Calculated properties

LDA on r2SCAN+rVV10 geometries gives substitutional Ta_Hf defect at the (010) 180° domain wall of Pca2_1 Hf₀.₅Zr₀.₅O₂ (with the tetragonal pattern kept and the polar layers in register, cations ordered in planes that alternate along c, charge +1, defect at (0, 0, 0) of the non-polar parent's cell, one defect per 53 Å² of wall, wall moving with oxygen staying in its cation tetrahedron) (remark: not checked against measurements; uncorrected for its images' field, which can attract the wall; may be far too low, as this method favours a form midway through the step) a barrier for the wall to step through the defect (easier direction) of 0.255 eV and a barrier for the wall to step through the defect (harder direction) of 0.305 eV.
r2SCAN+rVV10 gives substitutional Zr_Hf defect at the (010) 180° domain wall of Pca2_1 Hf₀.₅Zr₀.₅O₂ (with the tetragonal pattern kept and the polar layers in register, cations ordered in planes that alternate along c, at -1% biaxial strain across the polar axis, charge 0, defect at (0, 0, 0) of the non-polar parent's cell, one defect per 53 Å² of wall, wall moving with oxygen staying in its cation tetrahedron) (remark: not checked against measurements) a barrier for the wall to step through the defect (easier direction) of 0.062 eV, a barrier for the wall to step through the defect (harder direction) of 0.100 eV, a highest overall climb for the wall to pass the defect (easier direction) of 0.125 eV, a highest overall climb for the wall to pass the defect (harder direction) of 0.132 eV and a barrier for the same area of wall without the defect of 0.097 eV.